Compound; Symmetry; System; experiment; Functional; Remark; Calculated energy gap [eV]
Cd24Zn7CrO32; Cm, no. 8; -; -; HSE; -; 0.00
Sm2MgS4; Fd-3m; -; -; HSE; 4f levels left out; 2.48
Na3HoI6; C2, no. 5; -; -; HSE; 4f levels left out; 4.34
Cu2BeGeS4; Pmn2_1, no. 31; nonmagnetic calculation; -; r2SCANh; -; 1.70
RaErAuSe3; Cmcm, no. 63; -; -; HSE; 4f levels left out; 1.97
Y5Sb3; P6_3/mcm, no. 193; nonmagnetic calculation; -; r2SCAN+rVV10; -; 0.00
strontium pyrotantalate (Sr2Ta2O7); Cmc2_1, no. 36; -; Sr2Ta2O7 (Cmcm): band gap = 4.5 eV; HSE; -; 4.49
ZrCu6Si2; P4/mmm, no. 123; -; -; HSE; -; 0.00
SrZn2As2; Pnma; -; -; r²SCAN; -; 0.84
KHf2N3; Cmcm, no. 63; -; -; HSE; -; 1.74
Rb2Se2; P-62m, no. 189; -; -; r²SCAN; -; 1.25
Li7Ni5V6O24; P-1, no. 2; -; -; r2SCAN+U; -; 0.00